Computed values

Crystal; Symmetry; Method; ωp [eV]; Root-mean-square Fermi velocity [×10⁵ m/s]; Product of resistivity and mean free path [×10⁻¹⁶ Ω m²]; ωp,min [eV]; Largest intraband plasma frequency [eV]; ρ × λ (best axis) [×10⁻¹⁶ Ω m²]
YCu2Au4Al; R-3m; DFT-r2SCAN; 5.84; 7.79; 12.0; 4.82; 6.29; 10.7
Al10La2Pd; I4/mmm, #139; DFT-r2SCAN; 3.32; 6.25; 30.0; 2.02; 3.80; 23.6
Cu14GaMg; Amm2, #38; DFT-r2SCAN; 6.58; 8.04; 9.89; 6.57; 6.60; 9.85
IrIn4S2; C2/m; r2SCAN+rVV10; 2.67; 6.66; 48.3; 1.07; 3.49; 32.3
Fe2LaSi4Y; Pm, #6; DFT-r2SCAN; 2.02; 2.63; 34.2; 1.64; 2.38; 24.7
Pd2Sn3Y3; Cmcm, #63; DFT-r2SCAN; 2.56; 4.38; 36.0; 1.91; 3.10; 27.2
Co2CuZr; P4/mmm, #123; DFT-r2SCAN; 3.60; 3.92; 17.3; 3.21; 3.79; 15.6
Co2TaTi3; P4/mmm, #123; DFT-r2SCAN; 3.85; 3.36; 12.3; 2.71; 4.30; 9.94
Ag5S7Si2; Cc, #9; DFT-r2SCAN; 0.87; 0.87; 64.3; 0.82; 0.95; 53.0
Sc3AgZn2; P4/mmm; DFT-r2SCAN; 4.08; 4.13; 12.8; 3.82; 4.21; 12.1
CaGa2MgPt; Imm2, #44; DFT-r2SCAN; 5.73; 7.05; 11.3; 5.15; 6.24; 10.8
Ba2CuPd; P21/m, #11; DFT-r2SCAN; 3.38; 4.62; 21.1; 2.84; 3.89; 17.1
Tl2GaCrO6; C2/m; DFT-r2SCAN; 0.41; 1.87; 759; 0.40; 0.43; 674
Y2SnSi2; P4/mbm; DFT-r2SCAN; 3.46; 4.86; 22.2; 3.12; 3.62; 22.2
AlB2 (aluminum diboride); P6/mmm, #191; DFT-r2SCAN; 9.17; 15.3; 9.18; 8.41; 10.52; 6.73
Nb4SnTi; Cmmm, #65; DFT-r2SCAN; 3.23; 3.29; 16.5; 2.70; 4.03; 11.1